DFT results

With r²SCAN ΔSCF, we obtain for a Ga atom (neighbours O at 1.81, 1.83 and 1.83 Å; H at 1.62 Å; nearest metal Ga at 2.93 Å; 1.62 Å from the defect) at an O vacancy holding one H (charge +1; as H on metal; the missing O was bonded to 3 Ga; nearest metals Ga at 1.6 Å, Ga at 1.9 Å, Ga at 2.3 Å, Ga at 3.2 Å and Ga at 3.6 Å) in amorphous Ga-Zn oxide (Ga:Zn = 5:1) (remark: not checked against measurements; a learned potential made the glass; includes a lasting rearrangement of the glass; without the cell's charged background, about 0.2 eV higher per unit of positive charge) a core-electron binding energy shift ΔCEBE of Ga 2p from the Ga mean in the defect-free film of 0.07 eV.